Computed values

Mn3Pt in P63/mmc, +4.5% uniaxial strain along [1-100] / DFT-PBE (remark: doubtful: it includes the strain energy of another functional's geometry) / energy difference ΔE with respect to the unstrained lattice 2.699 meV/atom
K2SnGeCl6 in Pm / DFT (LDA) (remark: doubtful) / orientationally averaged effective hole mass (harmonic average) 0.793 m_0
ordered PbZr0.5Ti0.5O3 in Amm2 / r²SCAN+rVV10 (remark: doubtful) / m_e* 0.53 m_0
LiNbO3 in Pna21, +2.4% biaxial strain in the (001) plane, other dimensions held / HSE06@PBE / theoretical E_g^dir 4.949 eV; vs measured: unstrained LiNbO3 (R3c): smallest direct gap 4.0 eV (single crystal, 298 K, direct transition)
ordered In0.5Ga0.5O in R3m / PBE+D3(BJ) / crystal density 5.757 g/cm^3 / average nearest-neighbor distance ⟨d_NN⟩ 1.986 Å / a 3.222 Å / c-axis length 20.85 Å / mean O-site bond distance (CN = 3) 2.050 Å
Hf3Mo3C2N4 in P3m1, biaxially strained by +0.75% in the (11-20) plane / DFT (LDA) / a 2.982 Å / c-axis length 17.07 Å / crystal density 11.48 g/cm^3 / average nearest-neighbor distance ⟨d_NN⟩ 2.205 Å / smallest first-neighbour distance of carbon 2.170 Å / longest C–X distance (X = first-shell neighbor) 2.309 Å
Ag3PS3 in R3c / DFT-PBE / m_e* 0.48 m_0
RuFe3C4 in R3, +3.38% shear strain between [11-20] and [1-100] / BLYP / theoretical energy band gap 0.15 eV
GeSi2 in Imma, at 4.5 GPa / PBE0@PBE / theoretical E_g^dir 2.116 eV
sodium hexafluoroarsenate(V) in R-3 / DFT-PBE (remark: without LO-TO splitting) / highest Γ-point phonon frequency 645 cm^-1
ordered NbAs0.5P0.5 in Pc, biaxially strained by +3% in the (001) plane / DFT-PBEsol / a 4.926 Å / b 9.842 Å / c-axis length 6.089 Å / crystal density 7.180 g/cm^3 / average nearest-neighbor distance ⟨d_NN⟩ 2.557 Å / smallest first-neighbour distance of arsenic 2.582 Å
Sb6STe8, 2D form / TPSS / ionization potential (IP) 4.89 eV